Simulation summary

## Zr3GeO8 (I-42m)
AM05 results
computed width of the largest electronic gap close to EF: 4.050 eV
computed energy of the lowest unoccupied state relative to the highest occupied state: 4.050 eV

## ordered In0.4Al0.6P (I-4m2), Sn atom occupying a P lattice site (next to 4 In), sublattice concentration 1/25
r²SCAN results
computed width of the largest electronic gap close to EF: 1.210 eV
computed energy of the lowest unoccupied state relative to the highest occupied state: 0.000 eV